Calculated properties

Calculations on the reaction O-H* + BCl3 → O-BCl2* + HCl (first ligand exchange) on α-cristobalite SiO2(101) with 4.9 single silanols per nm² (1.63 nm² cell) with transition-state theory on ωB97M-V//r²SCAN+rVV10 with a CCSD(T) cluster correction (remark: r2SCAN+rVV10 missed its lab check on barriers; a lower path may exist; other bonds change too) yield a log₁₀ of the first-order rate constant for reaction from the adsorbed state, in s⁻¹, at 300 °C of 8.8 and a log₁₀ of the first-order rate constant for reaction from the adsorbed state, in s⁻¹, at 400 °C of 9.3.
Calculations on the band of the antisymmetric deformation of CH3 bonded to N (the lower in wavenumber of 2 such; 2 modes per cell) at the reacting site before the step SiMe3* → SiMe2* + Me* (earlier: SiMe3(NMe2) dissociates at its bond to NMe2) on clean Ru(0001) (1.0 nm² cell) with rev-vdW-DF2 (remark: not checked against measurements) yield an I<sub>IR</sub> per cell (E ⊥ surface) of 0.0 km/mol.
Calculations on an O atom (neighbours Ga at 1.87 Å (which has 5 O), In at 2.17 Å (5 O), In at 2.21 Å (6 O), In at 2.30 Å (5 O); 2.55 Å from the defect) at an O vacancy holding two H (charge 0; as two H on metals; the missing O was bonded to 3 In and 1 Ga; nearest metals In at 2.1 Å, Ga at 2.2 Å, In at 2.3 Å, In at 2.4 Å and In at 3.3 Å) in amorphous In-Ga-O with In:Ga = 3:1 with HSE06 ΔSCF on r²SCAN geometries (remark: not checked against measurements; a learned potential made the glass) yield an O 1s core-level binding energy shift relative to the O average in the defect-free film of -0.14 eV.
With DFT (r2SCAN), we obtain for Hf-substituted ZnO in the rocksalt structure (cation-site occupancy: 2.08% Hf, 2.08% compensating vacancies) (stress-free, one quasi-random Zn46HfO48 cell) (remark: not checked against measurements) an a of 4.276 angstrom.
Calculations on F on O's site next to interstitial H in HfO2 in Pca21 (charge -1, spin 1/2, on the O site with 3 Hf at a mean 2.10 Å, about C1 symmetry, nucleus: O with 3 Hf at 2.07 to 2.15 Å, 2.07 Å from the atom with the most spin) with r²SCAN on HSE06 geometries (remark: this charge is never the stable one; the electron may be partly the host's own; in a test radical the isotropic part was over 25% off the all-electron value) yield an isotropic hyperfine interaction with the oxygen-17 nucleus of -14.1 MHz and an anisotropic ¹⁷O hyperfine coupling constant b (A∥ = a + 2b) of -5.43 MHz.
Calculations on the reaction Si-O + NH3 → Si-NH2 + H-O of one molecule with one Si-O bond in glassy SiO_x at x = 1.5 (Si<sub>44</sub>O<sub>66</sub> structural model) (at one 1.64 Å bond picked for a low transition state, with the attacked Si bonded to 3 O and 1 Si, and the leaving O to 2 Si at an angle of 141° to the bond) with r²SCAN+rVV10 (remark: not checked against measurements; the glass is a bond-switching model) yield an insertion energy of the intact molecule from the gas phase to a site beside the bond in the empty glass of -0.52 eV.
Calculations on TaH3(NH3)Cp2 adsorbed on N-terminated ε-TaN(10-11) with rev-vdW-DF2 (remark: this method missed its lab check; an adsorbate's ring lies on the surface, and has nearly left its metal; some starts fell apart, so it may be short-lived) yield a formation energy relative to Ta(s), CH<sub>4</sub>(g), NH<sub>3</sub>(g) and H<sub>2</sub>(g) of 7.26 eV.
With BEEF-vdW on rev-vdW-DF2 geometries, we obtain for an ordered monolayer of C6H6O (R-OH → RO* + H*, R = phenyl, H* on a surface anion) on clean TiO<sub>2</sub> anatase (101) (remark: this kind of calculation missed its lab check) a packing density with the lowest energy per molecule among 2.58, 3.45 and 5.17 of 3.45 molecules/nm².
Calculations on a Ga atom (bonded to 5 O at 1.84 to 2.15 Å) in amorphous Ga<sub>2</sub>O<sub>3</sub> (defect-free, quenched sample 6) with DFT (r2SCAN) (remark: such values missed their lab check; a learned potential made the glass) yield a ⁷¹Ga quadrupolar coupling constant C_Q of -20.7 MHz and a η<sub>Q</sub> of 0.56.
Calculations on the reaction Mg-O + NH3 → Mg-NH2 + H-O of one molecule with one Mg-O bond in a-CaMgSi<sub>2</sub>O<sub>6</sub> (at one 2.01 Å bond picked for a low transition state, with the attacked Mg bonded to 4 O, and the leaving O to 1 Si, 2 Mg and 1 Ca at angles of 87°, 113° and 126° to the bond, in the product) with r²SCAN+rVV10 (remark: a learned potential made the glass; other bonds change too) yield a Bader charge on the attacked Mg atom of 1.68 e, a Bader effective charge of the departing O atom of -1.54 e, a Bader charge on the N atom of the molecule of -1.51 e and a net atomic charge of the transferred H from Bader analysis of 0.66 e.
Calculations on the bound S–vacancy pair, with the vacancy on the Ta site, in TaSi<sub>2</sub> (tantalum disilicide) in P6<sub>2</sub>22, no. 180 with DFT (r2SCAN) (remark: not checked against measurements) yield a log₁₀ c<sub>v</sub> for 50% S trapping at 100 °C (c<sub>v</sub> in vacancies per host atom) of -52.3, a log₁₀ c<sub>v</sub> for 50% S trapping at 400 °C (c<sub>v</sub> in vacancies per host atom) of -29.3 and a log₁₀ c<sub>v</sub> for 50% S trapping at 800 °C (c<sub>v</sub> in vacancies per host atom) of -18.6.
Calculations on a Ga atom (bonded to 4 O; 3.55 Å from the defect) at an O vacancy holding one H (charge -1; as H on metal; the missing O was bonded to 1 In and 2 Ga; nearest metals Ga at 1.7 Å, In at 1.9 Å, Ga at 2.1 Å, Ga at 3.1 Å and Ga at 3.6 Å) in amorphous In-Ga oxide (In:Ga = 1:5) with LAK on r²SCAN geometries (remark: such values missed their lab check; a learned potential made the glass; metals trap two of the electrons, and in HSE06 such forms are almost never as stable as charge +1; the sign means little, as η is near 1) yield a ⁷¹Ga quadrupolar coupling constant C_Q of -16.4 MHz.
With HSE06 on r²SCAN geometries, we obtain for an O atom (bonded to 2 In and 2 Zn; to 2 In, 1 Ga and 2 Zn without the defect; 3.25 Å from the defect) at interstitial H (charge -1; as H on metal; nearest metals Zn at 1.8 Å, In at 1.8 Å, In at 2.7 Å, Zn at 3.3 Å and Zn at 3.3 Å) in In-Ga-Zn oxide (amorphous, 3:2:1 metal atomic ratio) (remark: such values missed their lab check; a learned potential made the glass; usually not the lowest form at this charge) a ¹⁷O quadrupolar coupling constant C_Q of 1.66 MHz.
With hybrid DFT (HSE06), we obtain for the Li interstitial in ordered Sc<sub>0.125</sub>Al<sub>0.875</sub>N in Cm, no. 8 (an ordered alloy) (remark: a lower state may be missing; this method missed its lab check on levels) a luminescence band width at 300 K for capture of a hole by the defect with charge 0 of 0.70 eV.
With harmonic transition-state theory on rev-vdW-DF2, we obtain for the reaction MoHCp(CO)3* → MoH(cyclo[CCHCHCHCH])(CO)3* + H* on Mo(110) precovered with 1.7 (Cp) per nm² (1.75 nm² cell) (remark: this method missed its lab check on clean surfaces' barriers; the barrier may be too high, as the path starts above the reactants' lowest state; may be too fast, as any rise to the separated fragments isn't counted) a log₁₀ of the reaction probability per gas-surface collision at 300 °C, without blocking by the layer of 0.0.
With LC-ωPBE-D3(BJ)/SMD//B3LYP-D4, we obtain for the HO<sub>2</sub>⁻-mediated cleavage of the Si-N bond of the silicon nitride cluster model Si(NH<sub>2</sub>)(OH)<sub>2</sub>-NHSiH<sub>3</sub> in water, the O-O bond of HO<sub>2</sub>⁻ staying intact (3 further explicit waters, etchant at 1 mol/L, associative path) (remark: this method missed its lab check) a Gibbs free energy of the product complex relative to the separated reactants at 25 °C of -18.1 kJ mol⁻¹.
With r²SCAN+rVV10, we obtain for rock-salt MgO with 2 Ga for Mg and 1 Mg vacancy in 16 formula units (lowest arrangement found, stress-free, space group I4/mmm, pseudocubic axes a ≤ b ≤ c) (remark: this method missed its lab check) a frequency of the soft mode polarized along a of 370 cm-1, a frequency of the b-polarised soft phonon of 370 cm-1, a soft-mode frequency along the c axis of 164 cm-1, a soft-mode dielectric strength normalised to the sum over all polar phonons (E ∥ a) of 0.18, a soft-mode dielectric strength normalised to the sum over all polar phonons (E ∥ b) of 0.18 and a ratio of the soft-mode dielectric strength to the ionic permittivity along c of 0.33.
With one-shot HSE06 on r²SCAN+rVV10 orbitals and geometries, we obtain for a substrate-free ultrathin film of anatase-type TiO<sub>2</sub> (parent space group I41/amd, (101) orientation, 6 cation layers) (2×1 cell, bare, doped with 2 La for Ti and 1 O vacancy per 39 Å² cell, dopants in the outermost cation layer) (remark: not checked against measurements) a solution energy (taking up hexagonal La2O3 and giving off rutile TiO2) of 0.456 eV per La.
With ωB97M-V/SMD//B3LYP-D4 with no outer waters, we obtain for [In(C<sub>2</sub>H<sub>3</sub>O<sub>2</sub>)<sub>3</sub>(H<sub>2</sub>O)<sub>3</sub>](aq) (octahedral, singlet, ligand bound by 3 carboxyl O; ligand, in any protonation state: acetate) an E<sub>HOMO</sub> of -10.474 eV, an ε<sub>LUMO</sub> (orbital may be diffuse) of 0.385 eV, an implicit-solvent free energy of solvation of -109.9 kJ mol⁻¹ and a molecular electric dipole moment of 4.30 D.
With DFT (PBEsol), we obtain for a kink in the [1-11]-oriented step on the (110) surface of W (tungsten) in Im-3m, no. 229 (unreconstructed, from the vicinal (13 11 -4) surface with kinks 9.1 Å apart and terraces 9.3 Å wide) (remark: not checked against measurements; depends on the convention for the step's length, here its perpendicular projection) an E<sub>kink</sub> for one of the two kink types of 313 meV.
With RPBE//r²SCAN+rVV10, we obtain for the etch step Cl2(g) → Cl (on 1 Ga and 1 N) + Cl (on 1 Ga) (Cl2 breaking its Cl-Cl bond) on pristine GaN(10-10) surface (0.99 nm² cell) (remark: not checked against measurements) an energy of reaction ΔE<sub>r</sub> for the same dissociation to the most energetically favorable product found (referenced to separated reactants, bonding not necessarily as written) of -2.27 eV.
With rev-vdW-DF2, we obtain for CdI<sub>2</sub>-type ZnBr<sub>2</sub> on SnSe<sub>2</sub> in antiparallel AbC AcB stacking (sites lettered from the bottom, anions in capitals, strained to a common lattice) (remark: not checked against measurements) a potential step ΔV (upper minus lower vacuum) of 127.9 mV, an interlayer shear mode frequency in the rigid-layer approximation of 14.3 cm-1 and an interlayer breathing mode frequency in the rigid-layer approximation of 27.5 cm-1.
Calculations on gaseous CuBr (name: copper monobromide) with binary-encounter-Bethe (BEB) theory on G0W0 levels//ωB97X-D3(BJ) (remark: not checked against measurements) yield a σ<sub>ion</sub> (total, electron impact, 70 eV) of 7.50 Å², a σ<sub>ion</sub> (total, electron impact, 100 eV) of 7.62 Å², a σ<sub>ion</sub> (total, electron impact, 200 eV) of 6.74 Å², a σ<sub>ion</sub> (total, electron impact, 500 eV) of 4.51 Å² and a σ<sub>ion</sub> (total, electron impact, 1000 eV) of 2.92 Å².
Calculations on an ordered monolayer of the alcohol C12H26O (R-OH → RO* + ½ H2, R = dodecyl) on clean RuAl(110) (5.32 molecules per nm², 2 per cell) with rev-vdW-DF2 (remark: this kind of calculation missed its lab check; r2SCAN+rVV10's magnetism here may be an artefact; such tilts were far too large) yield an average cant angle of the tails, measured from the surface normal of 24 degrees.
Calculations on the ligand transfer F* + AlCl2(CH3) → Cl* + AlFCl(CH3), which hands Cl to a top Al atom (originally bonded to 3 O and 3 F) on fluorinated α-Al<sub>2</sub>O<sub>3</sub>(0001) with 15.3×10¹⁴ F/cm² (1.37 nm² cell) with RPBE//r²SCAN+rVV10 (remark: r2SCAN+rVV10 missed its lab check on barriers; a surface atom is also pulled from its site; the product has a lower form) yield an overall barrier including desorption (largest rise from any state to a later one) of 1.95 eV.
With r²SCAN+rVV10//rev-vdW-DF2, we obtain for the reaction Rh(EtCp)(cod)* → Rh(EtCp)* + cod* on Rh(111) precovered with 10.2 H per nm² (1.57 nm² cell, cod: 1,5-cyclooctadiene) (remark: the same calculation in rev-vdW-DF2 missed its lab check on clean surfaces' barriers; any barrier to entering the layer is left out; DFT didn't follow the whole path; the slab's lower magnetic state isn't used) a transition-state level on the energy profile, with the gas-phase reactant as zero of -0.28 eV.
Calculations on an O atom (neighbours In at 2.12 Å (which has 5 O), In at 2.14 Å (6 O), In at 2.16 Å (5 O)) in amorphous In-Zn-O with In:Zn = 1:1 (defect-free, quenched sample 7, 1 eV broadening, energy scale calibrated to ZnO's measured peak) with LAK with a full core hole on r²SCAN geometries (remark: not checked against measurements; a learned potential made the glass) yield an oxygen K-edge photoabsorption cross section at peak 1 of 3 of 1.00 Mb, an oxygen K-edge photoabsorption cross section at peak 2 of 3 of 0.64 Mb and a maximum cross-section of the 3rd of 3 peaks in the O K-edge absorption spectrum of 0.66 Mb.
With CCSD(T)//ωB97X-D3(BJ), we obtain for the gas-phase dissociative ionization e⁻ + PhCF3 → C7H4F3 (SMILES FC(F)(F)c1[c]cccc1) + H⁺ + 2 e⁻ (parent molecule: trifluoromethylbenzene) a thermochemical threshold E<sub>th</sub>(0 K) of 18.46 eV.
Calculations on an In atom (bonded to 5 O at 2.11 to 2.23 Å) in In-Ga-Zn oxide (amorphous, 1:4:1 metal atomic ratio) (defect-free, quenched sample 4) with HSE06 on r²SCAN geometries (remark: such values missed their lab check, which had only other elements; a learned potential made the glass) yield a C_Q(¹¹⁵In) of -158 MHz.
Calculations on a Si atom (in Cl5Si2; bonded to 2 Cl and Si, and to S of the surface) of the adsorbed product of the step S-H* + Si2Cl6 → S-Si(SiCl3)Cl2* + HCl (SiCl3 = trichlorosilyl) on cubic (zinc-blende) ZnS(110) with a 1:1 H<sub>2</sub>S:top-layer Zn ratio, one third of the H<sub>2</sub>S split to SH + H (coverage 0.82 per nm²) with r²SCAN on r²SCAN+rVV10 geometries (remark: the surface is metastable, as it has a lower form; the product may have lower forms) yield a ground-state Bader charge of Si of 2.27 e, an atoms-in-molecules (AIM) charge on Si with the core vacancy present and its charge counted of 1.02 e and a Bader electrons gained by the adsorbate upon core-hole creation (overestimates the charge transfer) of 0.78.
Calculations on the reaction of gaseous SiH<sub>2</sub>F<sub>2</sub> with SiH<sub>4</sub> to give two molecules of SiH<sub>3</sub>F with PW6B95-D3(BJ)//ωB97X-D3(BJ) (remark: not checked against measurements) yield an activation enthalpy at 298 K relative to the separated reactants on the singlet surface of 154.3 kJ mol⁻¹.
Calculations on the post-reaction complex of the ligand exchange VCl<sub>4</sub> + Al(C<sub>2</sub>H<sub>5</sub>)<sub>3</sub> → V(C<sub>2</sub>H<sub>5</sub>)Cl<sub>3</sub> + Al(C<sub>2</sub>H<sub>5</sub>)<sub>2</sub>Cl in the gas phase (doublet) with ωB97X-D3(BJ) yield a ΔS with respect to the free reactants at 298 K and 1 bar of -191.8 J/(mol K), a V–C bond length (additional bond between the reactants) of 2.42 angstrom, a V-C Mayer bond order (extra bond between the reactants) of 0.26, a V–H bond length (additional bond between the reactants) of 2.05 angstrom, a V-H Mayer bond order (extra bond between the reactants) of 0.18 and a Cl–Al bond length (additional bond between the reactants) of 2.29 angstrom.